zinc-blende GaP, O_{P}–Si_{Ga} pair, charge 0, Cs symmetry, local vibrational mode: the 3rd highest of 6; HSE06 at r²SCAN's lattice; harmonic frequency calculated in the 64-atom host supercell with one k-point: 448 1/cm
reaction NiCp(NO)(g) + 2 SiH2I2(g) → NiSi(s) + CpH(g) + SiI4(g) + 1/2 H2(g) + 1/2 N2(g) + H2O(g); optB88-vdW//rev-vdW-DF2 (remark: this method missed its lab check, putting depositions too far uphill); ΔEel for the reaction: -3.42 eV; Gibbs free energy of reaction at 200 °C and 1 bar partial pressure of each gas: -3.74 eV; Gibbs free energy of reaction at 300 °C and 1 bar partial pressure of each gas: -3.84 eV; Gibbs free energy of reaction at 400 °C and 1 bar partial pressure of each gas: -3.94 eV
hydroxylated (0001) surface of α-Al₂O₃ with a bridging OH density of 15.3 nm⁻², O atom (in CH3AlClO3; bonded to O and C; accepting an H bond from O) of the adsorbed product of the step O-AlMeCl* + O3 → O-AlCl(CH2-OOOH)* (earlier: AlMe2Cl monomer binds at O-H and loses Me as CH4), coverage 0.73 per nm²; r²SCAN+rVV10 (remark: the product may have lower forms); r(O-O): 1.42 angstrom; r(O-C): 1.48 angstrom; r(H···A) as hydrogen-bond acceptor from O–H: 1.85 angstrom; Δz above the uppermost heavy atom of the adsorbate-free surface: 2.7 angstrom
a-Ta₂O₅ with OH coverage of 4.7 nm⁻², Al atom (in C3H7AlO; bonded to O, and to 3 O of the surface) of the adsorbed product of the step O-H* + O-AlMe(OiPr)* → (O)2Al(OiPr)* + CH4 (earlier: AlMe2(OiPr) monomer binds at O-H and loses Me as CH4), coverage 0.79 per nm²; r²SCAN+rVV10 (remark: one small patch, and a learned potential made the glass; the surface is metastable, as it has a lower form; the product may have lower forms); r(Al-O): 1.68 angstrom; shortest adsorbate–surface Al–O distance: 1.77 angstrom; length of the longest bond from aluminum to surface oxygen: 1.80 angstrom; Δz above the uppermost heavy atom of the adsorbate-free surface: -0.4 angstrom
SiH2I2 adsorbed on bare AlN(10-10), coverage 1.08 per nm², intact; RPBE-D3//r²SCAN+rVV10 (remark: not checked against measurements; at best metastable, as a reacted form is lower in r2SCAN+rVV10); electronic adsorption energy ΔE_ads, exothermic negative: -3.09 eV
MFM capacitor at V = 0 (film: Pca21 ZrO₂ (001), both electrodes: W (110)), 8 cation planes thick, bcc W strained to fit the film, abrupt single-domain model, polarization counted from cubic fluorite, with 1/2 O added for each outermost cation at its top interface; r²SCAN+rVV10 (remark: not checked against measurements); shift in the average of the top and bottom electron barriers on switching the polarization from down to up: -0.32 eV; energy difference between the two polarisation directions (upward minus downward): -0.08 J/m2; top-electrode voltage at which both polarization states are equally stable (to first order): 0.07 V
regular Si-Si bond near the SiO₂/relaxed Si₀.₅Ge₀.₅(001) interface, 0.7 Å into the Si0.5Ge0.5 from interface 2, total charge 0, reaction: Si-Si + HF → Si-F + H-Si; r²SCAN (remark: one path at one site in one model; not checked against measurements); EIS relative to neutral site + HF(g): -0.03 eV; ETS − E(site⁰) − E(HF, gas): 1.47 eV; EFS − E(site⁰) − E(HF, gas): -0.24 eV
amorphous InGaZnO4 of low density (5.53 g/cm³), Ga atom (bonded to 4 O; 2.26 Å from the defect) at interstitial H (charge +1; as a hydroxyl; nearest metals Ga at 2.3 Å, Zn at 2.3 Å, Zn at 2.7 Å, Ga at 2.8 Å and In at 3.0 Å); r²SCAN (remark: such values missed their lab check; a learned potential made the glass); nuclear quadrupole coupling constant C_Q of ⁷¹Ga: 21.1 MHz; quadrupolar asymmetry: 0.66
β-Si3N4(0001) with 6.0 F and 6.0 NH per nm², one impact of a neutral 25 eV Ar atom, incident along the normal, aimed at a point 0.1 Å from the highest Si atom, on a line that passes 0.93 Å from F 1.1 Å above the top and 0.10 Å from Si 0.1 Å below the top, slab at 0 K, at the moment of the greatest force on the projectile; r²SCAN+rVV10 on r²SCAN geometries (remark: not checked against measurements; one trajectory, not a mean); system potential energy measured from that of the unperturbed target and the free projectile: 6.65 eV
otherwise Cl-covered Ge(001)-2×1, reaction C2H2(g) → C2H2* (addition to dangling bonds; one C atom bonds to each site) at the two atoms of one dimer (bare Ge and bare Ge), 2.56 nm² cell; RPBE//r²SCAN+rVV10 (remark: not checked against measurements); adsorption energy before reaction (negative if bound): -0.23 eV; energy of the product relative to the separated reactants: -1.36 eV
α-cristobalite SiO2(101) with 4.9 single silanols per nm², reaction O-GaMe2* + AcOH → O-GaMe(OAc)* + CH4 (co-reactant's ligand exchange; following O-H* + GaMe3 → O-GaMe2* + CH4; the grafted Ga is bonded to one O and one OH of the surface), 1.63 nm² cell; rev-vdW-DF2//r²SCAN+rVV10 (remark: not checked against measurements; includes a rearrangement of the surface); reactant adsorption energy (negative if bound): -0.93 eV
Ga-Zn-O in the amorphous phase (Ga:Zn at. ratio 1:1), O atom (bonded to 2 Ga and 1 Zn; 3.54 Å from the defect) at interstitial H (charge +1; as a hydroxyl; nearest metals Ga at 2.4 Å, Ga at 2.4 Å, Zn at 2.5 Å, Zn at 2.6 Å and Zn at 2.9 Å); r²SCAN (remark: such values missed their lab check; a learned potential made the glass; the sign means little, as η is near 1); ¹⁷O C_Q: -4.70 MHz; quadrupolar asymmetry: 0.94
W (space group #229), periodically ordered alloy containing 1 Be_W per 16 W lattice sites, neutral W15Be cell of symmetry Pm-3m, in tension along [100], other stresses relaxed; r²SCAN; lateral strain normal to both the tensile axis and [010] at 15% elongation: -4.8 %; lateral strain normal to both the tensile axis and [010] at 17.5% elongation: -5.8 %
hydroxyl-terminated hexagonal La₂O₃(0001) with a surface OH density of 10.0 nm⁻², reaction O-H* + O-TiCl3* → (O)2TiCl2* + HCl (later ligand exchange; following O-H* + TiCl4 → O-TiCl3* + HCl; the grafted Ti is bonded to one O and two OH of the surface), 1.20 nm² cell; rev-vdW-DF2//r²SCAN+rVV10 (remark: r2SCAN+rVV10 missed its lab check on barriers; no saddle was found); activation barrier: 1.28 eV
near-interface Mo vacancy in the amorphous SiO₂/monolayer MoS₂ stack, 3.1 Å into the monolayer MoS2 from interface 1, at a site bonded to 6 S, Fermi level at the VBM of monolayer MoS2, against bcc Mo; HSE06+D3(BJ) (remark: one site in one model; a broken-symmetry spin state; a hybrid's energy for a metal is a doubtful reference; not checked against measurements); E_f (q = 0): 7.85 eV
substitutional In replacing one N atom in the outermost plane of the N-terminated ε-TaN(101̄1) surface, In relaxes off the site; r²SCAN+rVV10 on rescaled rev-vdW-DF2 geometries (remark: the same calculation in rev-vdW-DF2 missed its lab check on pure metals; metastable, as the impurity lies lower away from the site); E_subst(In_N), chemical potentials μ_In = μ(InH₃, gas) − 3/2 μ(H₂) and μ_N = μ(NH₃, gas) − 3/2 μ(H₂): -0.17 eV
O interstitial close to the Ge(001)/Al₂O₃ interface, 6.7 Å into the Ge from interface 2, the lower (001) face of Ge against Al2O3, bonded to 2 Ge at charge 0, Fermi level at the VBM of Ge, against O2 molecules; r²SCAN (remark: one site in one model; not converged with the cell's size; not checked against measurements); E_f (q = 0): -1.64 eV
NaCl-type ZnO with 16.7% Na and 16.7% Y substitution on the cation sublattice, stress-free, one quasi-random Zn32Na8Y8O48 cell; r²SCAN (remark: not checked against measurements); a-axis lattice parameter: 4.451 angstrom
(110) CuCl, reaction CuH* → Cu vacancy + CuH(g) at a top Cu atom (originally bonded to 3 Cl), 1.60 nm² cell; r²SCAN+rVV10 (remark: not checked against measurements; the whole slab distorted, so it may not be the real surface); energy to desorb the etch product: 3.57 eV
ZrB2 (space group P6/mmm), Nb migration by the interstitial mechanism; r²SCAN (remark: not checked against measurements; may not be converged with the cell's size); transition-state solution energy of Nb, highest saddle, vs. elemental bulk Nb: 14.67 eV
wurtzite ZnO (space group P63mc), Ag on Zn's site next to Si on Zn's site, charge +1, C1 symmetry, atom: the defect's Si, with 4 O as neighbours; r²SCAN; largest principal self-force constant with all other atoms frozen: 44.3 eV/Å²; self-force constant along the middle principal axis with the rest of the lattice frozen: 37.9 eV/Å²; lowest eigenvalue of the single-atom Hessian (all other atoms frozen): 37.3 eV/Å²
manganese-containing Σ = 3 (112)[11̄0] symmetrical tilt boundary in face-centred cubic Cu, substituting for Cu, 1.6 solute atoms per nm²; LDA; magnetic moment of the Mn solute: 3.54 μ_B
cubic SrTiO3 (Pm-3m) with Sb on 6.25% of the Ti sites (1.0×10²¹ cm⁻³), periodic array of neutral dopants, at the undoped r2SCAN lattice, no spin-orbit coupling; TASK on r²SCAN geometries (remark: the same calculation in HSE06 missed its lab check; forms that distort the whole host were lower); computed host band gap change from the same number of free electrons alone (jellium countercharge, no dopant atoms): 0.101 eV; electron effective mass from the plasma frequency (undoped host in jellium, same n): 0.763 m_0; intraband plasma frequency of the pure host at equal electron doping with a homogeneous neutralizing background: 1.38 eV
solid Os(C11H17)(C7H5F6) (C11H17 has SMILES CCc1c(C)c(C)[c-](C)c1C, C7H5F6 has SMILES C=C(C=C([CH2-])C(F)(F)F)C(F)(F)F), molecular crystal, space group P21, 2 formula units per primitive cell, hypothetical packing copied from the Ru analogue; r²SCAN-D4//rev-vdW-DF2 (remark: the same calculation in rev-vdW-DF2 missed its lab check on differences between like compounds); ΔE_sub (static, no vibrations): 99.8 kJ mol⁻¹; enthalpy of sublimation at 298 K, estimated as the static sublimation energy minus 2RT: 94.9 kJ mol⁻¹; DFT-D4 dispersion term in the electronic sublimation energy: 69.3 kJ mol⁻¹
Ir(CH3NC(CH3)NCH2)(CO)2 adsorbed on Ir(111) precovered with 6.2 CN per nm², 1.61 nm² cell; rev-vdW-DF2 (remark: this method missed its lab check on clean surfaces; the layer rearranges into a higher form than its reference, and a lower one may exist; the search may have missed a lower arrangement of the layer; it binds differently on the clean surface); change in adsorption energy relative to the clean surface (positive = weaker binding): 0.71 eV
monoclinic HfO2 (space group P21/c), S on O's site next to interstitial H, on the O site with 3 Hf neighbours at a mean 2.08 Å, net spin 1 μB at charge 0 and 0 μB at charge -1; DD-r²SCAN (remark: one charge is never the lowest (negative U); such barriers missed their lab check, and real ones can be far lower); Marcus barrier for electron capture in charge state 0: 0.35 eV
anion-substituted WZ Al₀.₆₇Sc₀.₃₃N ([P] = 2.08% of anions), stress-free, one quasi-random Al32Sc16PN47 cell, lowest unconstrained path found for polarization reversal in 48 formula units; LDA (remark: not checked against measurements); polarization reversal barrier: 55.6 meV per formula unit
gas-phase protolysis W((CH3)3CN)2(N(CH3)2)2 + HCOOH → W((CH3)3CN)2(N(CH3)2)(HCOO) + HN(CH3)2; r²SCAN-D4//ωB97X-D3(BJ) (remark: the same calculation in ωB97M-V missed its lab check on transition metals' reaction enthalpies); enthalpy change of the reaction at 298 K: -39.6 kJ mol⁻¹
perovskite-type SrZrO₃ with 1 Ca on the Zr sublattice and 1 vacancy on the O sublattice per 8 formula units, lowest arrangement found, stress-free, space group P1, pseudocubic axes a ≤ b ≤ c; r²SCAN+rVV10 (remark: not checked against measurements); cell length a: 4.104 angstrom; b-axis length: 4.125 angstrom; lattice constant c: 4.126 angstrom; V/f.u.: 69.85 Å3; mean interoctahedral B–X–B bond angle: 154.6 deg; maximum angular distortion of the unit cell from 90°: 0.5 deg
Ge-doped ZnO (P63mc, 2.08% of Zn sites substituted, 8.8×10²⁰ cm⁻³), periodic array of neutral dopants, at the undoped r2SCAN lattice, site symmetry 3m, no spin-orbit coupling; TASK on r²SCAN geometries (remark: not checked against measurements); doped-to-undoped band velocity ratio at the Fermi surface, corrected for supercell band folding: 1; Bloch spectral weight of the unfolded band at the Fermi level EF: 91 %; Ge character of the band at the Fermi surface: 3.2 %; band weight on replaced host atom (undoped, at FS): 0.9 %
gaseous TiF4(CO), name: carbonyltetrafluorotitanium; r²SCAN-D4//ωB97X-D3(BJ) (remark: not checked against measurements); adiabatic EA with the anion optimized to a complex of weakly interacting fragments: 1.15 eV; E(neutral) − E(anion) at the optimised anion geometry (weakly bound fragments): 2.16 eV
Ti₃SiC₂ (space group #194), interstitial H (Hᵢ) diffusion, at the highest saddle for diffusion within the (001) plane, H next to 2 Si and 1 Ti; r²SCAN; ħω of H (softer of two modes perpendicular to the path, fixed host): 100 meV; ħω of H (stiffer of two modes perpendicular to the path, fixed host): 152 meV